First-principles data

1. Na2RuO3 (C2/c), (010) surface, Na3RuO4-terminated, with 2 O beneath: r2SCAN outer atoms move out from slab middle (Na) 0.09 Å, outer atoms move out from slab middle (Ru) -0.37 Å